Calculated properties

- SrBaSb2As2 [Pm, No. 6]: r2SCAN+rVV10 modulus of elasticity in shear 23.6 GPa, modulus of elasticity in tension 59.3 GPa, Poisson's ratio (μ) 0.26, D_calc 5.63 g/cm³, modulus of hydrostatic compression 40.0 GPa, universal anisotropy index A^U 0.57
- Ga4Zn3La [P4/mmm, No. 123]: r2SCAN meta-GGA modulus of elasticity in shear 45.9 GPa, modulus of elasticity in tension 115 GPa, Poisson's ratio (μ) 0.25, D_calc 6.80 g/cm³, modulus of hydrostatic compression 76.2 GPa, universal anisotropy index A^U 0.15
- Ga5Fe2Ti4 [P2/m, No. 10]: r2SCAN meta-GGA modulus of elasticity in shear 68.8 GPa, modulus of elasticity in tension 172 GPa, Poisson's ratio (μ) 0.25, D_calc 6.52 g/cm³, modulus of hydrostatic compression 116 GPa, universal anisotropy index A^U 0.36
- BaCaIr2N2 [P-4m2]: r2SCAN meta-GGA modulus of elasticity in shear 55.7 GPa, modulus of elasticity in tension 145 GPa, Poisson's ratio (μ) 0.30, D_calc 8.81 g/cm³, modulus of hydrostatic compression 107 GPa, universal anisotropy index A^U 3.4
- GaPtSr [P213, No. 198]: r2SCAN meta-GGA modulus of elasticity in shear 13.0 GPa, modulus of elasticity in tension 36.6 GPa, Poisson's ratio (μ) 0.41, D_calc 7.77 g/cm³, modulus of hydrostatic compression 64.2 GPa, universal anisotropy index A^U 0.52
- PtB [I4/mmm]: r2SCAN meta-GGA modulus of elasticity in shear 76.4 GPa, modulus of elasticity in tension 203 GPa, Poisson's ratio (μ) 0.33, D_calc 12.5 g/cm³, modulus of hydrostatic compression 191 GPa, universal anisotropy index A^U 2.6; vs experiment: PtB (hexagonal, P63/mmc): density = 17.25 g/cm³ (theoretical density)
- AsP2O7 [P1]: r2SCAN meta-GGA modulus of elasticity in shear 38.4 GPa, modulus of elasticity in tension 92.2 GPa, Poisson's ratio (μ) 0.20, D_calc 3.30 g/cm³, modulus of hydrostatic compression 46.1 GPa, universal anisotropy index A^U 1.4
- In2Ni3Ca [P6/mmm, No. 191]: r2SCAN meta-GGA modulus of elasticity in shear 54.3 GPa, modulus of elasticity in tension 138 GPa, Poisson's ratio (μ) 0.27, D_calc 7.02 g/cm³, modulus of hydrostatic compression 95.4 GPa, universal anisotropy index A^U 0.14
- IrVSe4 [Cm]: r2SCAN+rVV10 modulus of elasticity in shear 23.1 GPa, modulus of elasticity in tension 59.1 GPa, Poisson's ratio (μ) 0.28, D_calc 7.51 g/cm³, modulus of hydrostatic compression 31.3 GPa, universal anisotropy index A^U 7.6
- KCr(C2O4)2·2H2O [C2/m, No. 12]: r2SCAN+U modulus of elasticity in shear 12.1 GPa, modulus of elasticity in tension 30.6 GPa, Poisson's ratio (μ) 0.27, D_calc 2.15 g/cm³, modulus of hydrostatic compression 19.1 GPa, universal anisotropy index A^U 1.9
- SnRh5Y2Si2 [P4/mbm, No. 127]: r2SCAN meta-GGA modulus of elasticity in shear 65.6 GPa, modulus of elasticity in tension 173 GPa, Poisson's ratio (μ) 0.32, D_calc 8.64 g/cm³, modulus of hydrostatic compression 160 GPa, universal anisotropy index A^U 0.04
- ScPSe3S [P-1, No. 2]: r2SCAN+rVV10 modulus of elasticity in shear 13.6 GPa, modulus of elasticity in tension 34.0 GPa, Poisson's ratio (μ) 0.25, D_calc 3.91 g/cm³, modulus of hydrostatic compression 19.7 GPa, universal anisotropy index A^U 3.7